According to r2SCAN, TiGe (Pnma) has a product of bulk resistivity and electron mean free path of 44.8 10⁻¹⁶ Ω m², a minimum ρλ over the transport axes of 43.7 10⁻¹⁶ Ω m², a resistivity scaling figure of merit ρ_0 × λ (worst axis) of 45.8 10⁻¹⁶ Ω m² and a degree of current spin polarization (negative when minority-spin dominated) of 0.00 %.
At the r2SCAN+rVV10 level, 1T-chromium diselenide shows a product of bulk resistivity and electron mean free path of 16.1 10⁻¹⁶ Ω m², a minimum ρλ over the transport axes of 13.8 10⁻¹⁶ Ω m², a resistivity scaling figure of merit ρ_0 × λ (worst axis) of 24.4 10⁻¹⁶ Ω m² and a degree of current spin polarization (negative when minority-spin dominated) of 35 %.
According to r2SCAN, Y2AsS (R-3m) has a product of bulk resistivity and electron mean free path of 17.3 10⁻¹⁶ Ω m², a minimum ρλ over the transport axes of 15.7 10⁻¹⁶ Ω m², a resistivity scaling figure of merit ρ_0 × λ (worst axis) of 18.3 10⁻¹⁶ Ω m² and a degree of current spin polarization (negative when minority-spin dominated) of 0.00 %.
At the r2SCAN level, Hf3SiC (Cmcm) shows a product of bulk resistivity and electron mean free path of 14.7 10⁻¹⁶ Ω m², a minimum ρλ over the transport axes of 8.8 10⁻¹⁶ Ω m², a resistivity scaling figure of merit ρ_0 × λ (worst axis) of 23.1 10⁻¹⁶ Ω m² and a degree of current spin polarization (negative when minority-spin dominated) of 0.00 %.
According to r2SCAN, Ta5NbC6 (C2/m) has a product of bulk resistivity and electron mean free path of 8.7 10⁻¹⁶ Ω m², a minimum ρλ over the transport axes of 8.4 10⁻¹⁶ Ω m², a resistivity scaling figure of merit ρ_0 × λ (worst axis) of 8.9 10⁻¹⁶ Ω m² and a degree of current spin polarization (negative when minority-spin dominated) of 0.00 %.